* trigonal TaTi2SiC4 [P3m1, no. 156], -1.6% strain applied along the [0001] axis: MACE-MPA-0 (machine-learned potential) lowest optical-branch frequency at the BZ center (negative for an imaginary mode) 75.59 cm^-1
* Rb2PdF3Cl [Amm2], +6.75% shear strain between [001] and [010]: r²SCAN lowest optical-branch frequency at the BZ center (negative for an imaginary mode) 65.31 cm^-1
* monoclinic ZrTiGeSi3 [C2, no. 5]: PET-OMat-S (machine-learned potential) lowest optical-branch frequency at the BZ center (negative for an imaginary mode) 131.9 cm^-1
* cubic ZrFeRhGa [F-43m, no. 216], under biaxial strain of +1.5% in the (001) plane, other dimensions fixed: MACE-MPA-0 (machine-learned potential) lowest optical-branch frequency at the BZ center (negative for an imaginary mode) 143.0 cm^-1
* monoclinic BaCaPtO3 [C2/m, no. 12]: PBEsol lowest optical-branch frequency at the BZ center (negative for an imaginary mode) 73.28 cm^-1
* AlZr3Ti2 [P4/mmm]: HSE06 lowest optical-branch frequency at the BZ center (negative for an imaginary mode) 95.83 cm^-1
* Ta2GaC MAX phase, biaxially strained by +1.2% in the (0001) plane: PBEsol lowest optical-branch frequency at the BZ center (negative for an imaginary mode) 63.55 cm^-1
* orthorhombic CsCuSe [Cmcm, no. 63], +1.2% strain applied along the [100] axis: r²SCAN lowest optical-branch frequency at the BZ center (negative for an imaginary mode) 21.98 cm^-1, relative permittivity ε_r (electronic contribution, averaged over directions) 4.020, n_avg (long-wavelength limit, mean over directions) 2.005